Simulation summary

DFT (r2SCAN) run on ilmenite CdSnO3 in R-3, #148, point defect Fe_Sn, sublattice concentration 1/8 (remark: doubtful) finished: M_tot per cell = 4 μ_B, maximum local spin moment = 3.440 μ_B
hybrid DFT (HSE06) run on Y2Al3Si2 in C2/m, #12, point defect Ta_Y, sublattice concentration 1/8 finished: energy of substitution = 2.06 eV
SevenNet-l3i5 (machine-learned potential) run on Ca3PdIn3Sn2 in P-62m, #189 finished: elastic constant C44 = 17.89 GPa, Poisson's ratio (Voigt–Reuss–Hill average) = 0.344, polycrystalline longitudinal sound velocity = 3.306 km/s, polycrystalline shear wave velocity = 1.612 km/s, Debye temperature from elastic constants = 182.0 K
hybrid DFT (HSE06) run on K2MnI5 (100) in I4mm, #107, slab thickness = 12.5 Å finished: computed electronic band gap = 0.72 eV
DFT (PBEsol) run on CoPtNi3 (110) in I4mm, #107, slab thickness = 3.6 Å finished: work function φ = 5.27 eV
DFT (r2SCAN) run on NbIr7 in Fm-3m, #225 finished: length of lattice vector a = 7.745 Å
DFT (PBEsol) run on Cu2Ru3O8 in C2/m, #12 (remark: doubtful) finished: frequency of the lowest Γ-point optical mode (negative values denote imaginary frequencies) = 126.0 cm⁻¹
MACE-MPA-0 (machine-learned potential) run on CaGe3S4 in Pm, #6, neutral point defect H_i, 32-atom supercell, elemental reference states (remark: doubtful: it includes the strain energy of another functional's geometry) finished: E_f = 0.54 eV